| compound | symmetry | system | theory | remark | result |
|---|---|---|---|---|---|
| 0.25 ML O(hcp)/Ru(0001)-(2×2) | - | C atom (bonded to H and 2 C, and to Ru of the surface) of intact adsorbed Pt(MeCp)Me3, surface coverage 0.99 nm⁻² | r2SCAN ΔSCF on r2SCAN+rVV10 geometries | not checked against measurements; partly dissociated, with a bond stretched by over 18% | core-level C 1s binding-energy shift (relative to C bonded to H, 2 C and Pt in gaseous Pt(MeCp)Me3, 1.41, 1.43 and 2.33 Å from its heavy neighbours, after adding the adsorbate-free surface's work function) -1.66 eV; initial-state part of the C 1s shift (relative to C bonded to H, 2 C and Pt in gaseous Pt(MeCp)Me3, 1.41, 1.43 and 2.33 Å from its heavy neighbours, after adding the adsorbate-free surface's work function) 0.58 eV; final-state (screening) part of the C 1s shift (relative to C bonded to H, 2 C and Pt in gaseous Pt(MeCp)Me3, 1.41, 1.43 and 2.33 Å from its heavy neighbours, after adding the adsorbate-free surface's work function) -2.24 eV |
| bare Si(100) in the p(2×2) buckled-dimer reconstruction | - | C atom (in C5H7O; bonded to 3 H and C; one of 2 alike) of reacted acetylacetone (enol) (split into C5H7O (on Si) and OH (on Si)), surface coverage 0.85 nm⁻² | HSE06 ΔSCF on r2SCAN+rVV10 geometries | not checked against measurements; other products may be lower; less sure, as electrons probably drifted into a level that the hole pulls down | C 1s chemical shift ΔEb against C with 3 H and one C as neighbours (the heavy one at 1.49 Å) in acetylacetone vapour -0.94 eV |
| bare (110)-oriented molybdenum surface | - | C atom (in C2H5; bonded to 2 H and C, and to 3 Mo of the surface) of the adsorbed product of the step ZnEt2 → ZnEt* + Et*, surface coverage 0.89 nm⁻² | r2SCAN ΔSCF on r2SCAN+rVV10 geometries | not checked against measurements; the product may have lower forms | C 1s XPS chemical shift from C bound to 3 H and one C in gas-phase Zn(C2H5)2, with the work function of the surface before adsorption added -1.16 eV; initial-state part of the C 1s shift (relative to C bonded to 3 H and C in gaseous ZnEt2, after adding the adsorbate-free surface's work function) 2.38 eV; final-state (screening) part of the C 1s shift (relative to C bonded to 3 H and C in gaseous ZnEt2, after adding the adsorbate-free surface's work function) -3.54 eV |
| α-cristobalite SiO2(101) slab with single (Q3) silanols at a coverage of 4.9 nm⁻² | - | C atom (in C8H21HfN2; bonded to 2 H, N and C; C-N 1.45 Å, C-C 1.53 Å) of the adsorbed product of the step O-Hf(NEt2)3* → O-HfH(NEt2)2* + EtN=CHMe (earlier: Hf(NEt2)4 binds at O-H and loses NEt2 as HNEt2), surface coverage 0.61 nm⁻² | r2SCAN ΔSCF on r2SCAN+rVV10 geometries | not checked against measurements; the product may have lower forms | core-level C 1s binding-energy shift (relative to C bonded to 2 H, N and C in gaseous Hf(NEt2)4) 0.61 eV; initial-state part of the C 1s shift (relative to C bonded to 2 H, N and C in gaseous Hf(NEt2)4) 1.00 eV; final-state (screening) part of the C 1s shift (relative to C bonded to 2 H, N and C in gaseous Hf(NEt2)4) -0.39 eV |
| amorphous Al2O3 with 7.2 OH per nm² | - | C atom (bonded to N and 2 C; one of 2 alike) of intact adsorbed benzotriazole, coverage 0.90 per nm² | HSE06 ΔSCF on r2SCAN+rVV10 geometries | not checked against measurements; one small patch, and a learned potential made the glass; the surface is metastable, as it has a lower form | core-level C 1s binding-energy shift (relative to C bonded to N and 2 C in gaseous benzotriazole, 1.38, 1.40 and 1.41 Å from its heavy neighbours) 0.19 eV |
| amorphous HfO2 with 6.7 OH per nm² | - | C atom (in C8H25N4Zr; bonded to 3 H and N; one of 8 alike) of reacted Zr(NMe2)4 (turned into C8H25N4Zr (with H from the slab, on Hf and O)), coverage 0.84 per nm² | HSE06 ΔSCF on r2SCAN+rVV10 geometries | not checked against measurements; one small patch, and a learned potential made the glass; other products may be lower | change in C 1s binding energy from that of C bonded to 3 H and N in tetrakis(dimethylamino)zirconium vapour -0.38 eV |
| SiO2 layer on the 4H-SiC(1-100) surface | - | C atom (bonded to 3 Si at 1.79 Å; 0.0 Å from the defect's centre; 1.2 Å into the 4H-SiC from the interface) at a C dangling bond (backed by three Si) (charge -1; 1.2 Å into the 4H-SiC from the interface) in a stack | HSE06 ΔSCF | atoms' shifts narrowly missed their lab check; one small model of the interface | C 1s binding energy shift with respect to the same atom without the defect -2.39 eV |
| bare C54-TiSi2(001) | - | C atom (bonded to H and 3 F) of intact adsorbed CHF3, coverage 0.64 per nm² | r2SCAN ΔSCF on r2SCAN+rVV10 geometries | not checked against measurements; the thin slab distorts; the surface is metastable, as it has a lower form | ΔEB(C 1s) with Φ of the adsorbate-free surface added, referenced to the C site bonded to H and 3 F in gaseous CHF3 -2.60 eV; initial-state part of the C 1s shift (relative to C bonded to H and 3 F in gaseous CHF3, after adding the adsorbate-free surface's work function) 0.56 eV; final-state (screening) part of the C 1s shift (relative to C bonded to H and 3 F in gaseous CHF3, after adding the adsorbate-free surface's work function) -3.16 eV |
| clean β-Si3N4(0001) surface | - | C atom (bonded to 3 H and In; one of 2 alike) of intact adsorbed InMe3, surface coverage 0.67 nm⁻² | PBEsol ΔSCF on r2SCAN+rVV10 geometries | not checked against measurements; the surface is metastable, as it has a lower form; partly dissociated, with a bond stretched by over 18%; at best metastable, as a reacted form is lower | chemical shift ΔEb of the C 1s core level relative to C with 3 H and one In as bonded neighbours in an isolated In(CH3)3 molecule 0.05 eV |
| AlN(0001) with 3/4 ML of F (1 ML = one per top-layer Al atom) | - | C atom (in C2H6Al; bonded to 3 H and Al) of reacted AlMe2Cl (split into C2H6Al (on Al and F) and Cl (on Al)), surface coverage 1.00 nm⁻² | HSE06 ΔSCF on r2SCAN+rVV10 geometries | not checked against measurements; the slab has an unscreened polarization field; other products may be lower | C 1s binding energy shift relative to C bonded to 3 H and Al in gas-phase AlMe2Cl -0.21 eV |
| bare RuAl(110) | - | C atom (bonded to 2 H, C and Ru; one of 2 alike) of intact adsorbed tricarbonyl(2,3-dimethylbutadiene)ruthenium, coverage 1.00 per nm² | RPBE ΔSCF on r2SCAN+rVV10 geometries | not checked against measurements; at best metastable, as a reacted form is lower | core-level C 1s binding-energy shift (relative to C bonded to 2 H, C and Ru in gaseous Ru(dmbd)(CO)3, after adding the adsorbate-free surface's work function) -1.45 eV |
| pristine TiN (100) facet | - | C atom (bonded to 2 C and S) of intact adsorbed PhSH, surface coverage 0.86 nm⁻² | PBEsol ΔSCF on r2SCAN+rVV10 geometries | not checked against measurements | core-level C 1s binding-energy shift (relative to C bonded to 2 C and S in gaseous PhSH, after adding the adsorbate-free surface's work function) -2.60 eV |
| bare (110)-oriented tantalum surface | - | C atom (in C8H10O2Ru; bonded to 2 H, C and Ru; one of 2 alike) of the adsorbed product of the step Ru(dmbd)(CO)3 → Ru(dmbd)(CO)2* + CO* (dmbd = 2,3-dimethylbutadiene), surface coverage 0.81 nm⁻² | r2SCAN ΔSCF on r2SCAN+rVV10 geometries | not checked against measurements; the product may have lower forms | core-level C 1s binding-energy shift (relative to C bonded to 2 H, C and Ru in gaseous Ru(dmbd)(CO)3, after adding the adsorbate-free surface's work function) -1.33 eV; initial-state part of the C 1s shift (relative to C bonded to 2 H, C and Ru in gaseous Ru(dmbd)(CO)3, after adding the adsorbate-free surface's work function) 0.83 eV; final-state (screening) part of the C 1s shift (relative to C bonded to 2 H, C and Ru in gaseous Ru(dmbd)(CO)3, after adding the adsorbate-free surface's work function) -2.16 eV |
| bare Ir(111) | - | C atom (in C14H17Ru; bonded to 2 H and 2 C; one of 2 alike) of the adsorbed product of the step Ru(EtCp)2 → C14H17Ru* + H* (Ru(EtCp)2 dissociates at a C-H bond of an ethyl's CH3), coverage 0.98 per nm² | PBEsol ΔSCF on r2SCAN+rVV10 geometries | not checked against measurements; the product may have lower forms | core-level C 1s binding-energy shift (relative to C bonded to 2 H and 2 C in gaseous Ru(EtCp)2, after adding the adsorbate-free surface's work function) -0.43 eV |
| pristine GaN (10-10) facet | - | C atom (in CH3O; bonded to 3 H and O) of reacted MeOH (split into CH3O (on Ga) and H (on N)), surface coverage 1.01 nm⁻² | HSE06 ΔSCF on r2SCAN+rVV10 geometries | not checked against measurements; other products may be lower | C 1s BE shift referenced to C with 3 H and one O as bonded neighbours in methanol vapour -2.29 eV |
| amorphous InGaZnO4 with 6.9 OH per nm² | - | C atom (in C11H24N3Zr; bonded to 3 H and N; one of 6 alike) of reacted ZrCp(NMe2)3 (turned into C11H24N3Zr (with H from the slab, on Ga and O)), coverage 0.86 per nm² | HSE06 ΔSCF on r2SCAN+rVV10 geometries | not checked against measurements; one small patch, and a learned potential made the glass; the surface is metastable, as it has a lower form; other products may be lower | C 1s core-level shift relative to C bonded to 3 H and N in gas-phase ZrCp(NMe2)3 0.46 eV |
| C | Fd-3m | B on C's site, charge -1, atom: C with 3 C at 1.53 Å and 1 B at 1.58 Å, 1.6 Å from the defect | r2SCAN ΔSCF | such values missed their lab check | EB(C 1s) − EB(C 1s, perfect crystal) -2.21 eV; initial-state contribution to the C 1s core-level shift relative to the perfect crystal -2.29 eV; core-hole screening component of the carbon 1s XPS chemical shift vs. the defect-free crystal 0.08 eV |